Simulation summary

1. a free-standing (110) film of 8 cation layers cut from monoclinic (P21/c) Hf0.5Zr0.5O2, Hf and Zr in alternate planes, with 3 × (O added as a peroxide) on each face per 38 Å² cell: one-shot HSE06 on r2SCAN+rVV10 orbitals and geometries (remark: not checked against measurements; the k-mesh can miss a band edge) higher of the two faces' vacuum levels minus the valence band edge energy 7.99 eV, ionization energy (IE) on the side with the lower vacuum energy 7.49 eV, χ (face with higher E_vac) 3.54 eV, electron affinity E_ea of the termination with the lower vacuum energy 3.03 eV, calculated band gap E_g (counting any surface states) 4.45 eV